Calculated properties

Within SevenNet-l3i5 (machine-learned potential), Br at the S position (Br(S)) (site 2 of 4) in MnSb2S4 (P-1) (on 1 of 16 sublattice sites) (remark: not the ground state; doubtful: it includes the strain energy of another functional's geometry) is found to have a substitution energy E_sub of -0.05 eV. Ag substituting for Au in LaAuBi (P63/mmc) (1 in 12) was studied in MS-PBEl (remark: doubtful: it includes the strain energy of another functional's geometry), where its substitution energy E_sub equals 0.52 eV. Ta at the Sn position (Ta(Sn)) in Cr3Si-type Mo3Sn (on 1 of 8 sublattice sites) was studied in HSE06, where its substitution energy E_sub equals -0.02 eV. Within LDA, P at the O position (P(O)) (next to 4 Sc) in ScO2 (C2/m) (on 1 of 16 sublattice sites) (remark: doubtful: it includes the strain energy of another functional's geometry) is found to have a substitution energy E_sub of 5.55 eV. Within MS-B86bl, Ge at the Al position (Ge(Al)) (site 1 of 3) in TaRh4Al5 (P4/mmm) (on 1 of 20 sublattice sites) (remark: doubtful: it includes the strain energy of another functional's geometry) is found to have a substitution energy E_sub of 1.71 eV. Within LDA, W at the Ta position (W(Ta)) in TaRhAl2 (P4/mmm) (on 1 of 8 sublattice sites) (remark: doubtful: it includes the strain energy of another functional's geometry) is found to have a substitution energy E_sub of 0.78 eV. Within r²SCAN, Pt at the Ag position (Pt(Ag)) in Au5Ag (P4/mmm) (on 1 of 4 sublattice sites) is found to have a substitution energy E_sub of 0.13 eV. Within PBEsol, Mn at the Cu position (Mn(Cu)) in YCuBC (P4/nmm) (on 1 of 8 sublattice sites) is found to have a substitution energy E_sub of -0.04 eV. Within r²SCAN+D3(BJ), Ca at the Mg position (Ca(Mg)) in MgMo3S4 (P-1) (on 1 of 4 sublattice sites) is found to have a substitution energy E_sub of -1.29 eV. Within HSE06, Mo substituting for Ta (site 2 of 2) in Ta3Ti2VC6 (P-1) (1 in 6) is found to have a substitution energy E_sub of 1.56 eV. Within r²SCAN+rVV10, C at the N position (C(N)) (site 2 of 4) in Sc7GaN8 (C2/m) (on 1 of 24 sublattice sites) is found to have a substitution energy E_sub of 4.25 eV. Ge at the In position (Ge(In)) (site 2 of 2) in Ca9In3O2 (P-3m1) (on 1 of 6 sublattice sites) was studied in MS1 (remark: doubtful: it includes the strain energy of another functional's geometry), where its substitution energy E_sub equals -0.26 eV. Zn substituting for Mn in MnFePd3Ni3 (P4mm) (1 in 4) was studied in PBEsol, where its substitution energy E_sub equals -0.53 eV. Within rVV10, Bi at the Te position (Bi(Te)) (next to 5 Pb and 1 Sn) in Pb6SnTe7 (R-3) (on 1 of 14 sublattice sites) (remark: doubtful: it includes the strain energy of another functional's geometry) is found to have a substitution energy E_sub of 1.38 eV. Se at the S position (Se(S)) (site 2 of 2) in HfZr3S6 (C2/m) (on 1 of 18 sublattice sites) was studied in r²SCAN (remark: doubtful: the cells may differ in a second way, such as a distortion that only some of them made, so their differences needn't come from the stated change), where its substitution energy E_sub equals 0.44 eV. Cd substituting for Zn in SrZnGa (P63/mmc) (1 in 8) was studied in PBEsol, where its substitution energy E_sub equals -0.05 eV. Within PBEsol, Hg substituting for In in In4AlAs5 (I-4) (1 in 16) is found to have a substitution energy E_sub of 1.10 eV. Te at the Mg position (Te(Mg)) in geikielite (MgTiO3) (on 1 of 8 sublattice sites) was studied in r²SCAN+rVV10, where its substitution energy E_sub equals 8.89 eV. Within WC, a substitutional Ru atom (Ru(Nb)) in Nb (on 1 of 32 sublattice sites) (remark: doubtful: it includes the strain energy of another functional's geometry) is found to have a substitution energy E_sub of -0.95 eV. In at the Cd position (In(Cd)) in CdBi2 (I4122) (on 1 of 8 sublattice sites) was studied in PBEsol, where its substitution energy E_sub equals -0.08 eV. Pt at the Ir position (Pt(Ir)) in Mg3TaIr4 (P4/mmm) (on 1 of 16 sublattice sites) was studied in OFR2 (remark: doubtful: it includes the strain energy of another functional's geometry), where its substitution energy E_sub equals -0.54 eV. Within SOGGA11, Pd substituting for Co (site 3 of 3) in Ti2Co3Sn2 (R3m) (1 in 12) (remark: doubtful: it includes the strain energy of another functional's geometry) is found to have a substitution energy E_sub of -0.23 eV. Pb at the Li position (Pb(Li)) (3-fold site) in Li2TiTeO6 (R3) (on 1 of 8 sublattice sites) was studied in PBEsol, where its substitution energy E_sub equals 4.03 eV. Sc substituting for Ta in MgTa2Pd9 (P4/mmm) (1 in 8) was studied in PBEsol (remark: doubtful), where its substitution energy E_sub equals -2.10 eV.